Simulation summary

compound & space group & functional & volume [Å³ per atom] \\
\hline
Zn$_{5}$S$_{3}$Se$_{2}$ & I$\bar{4}$m2 & PET-OMAD-S (machine-learned potential) & 20.4 \\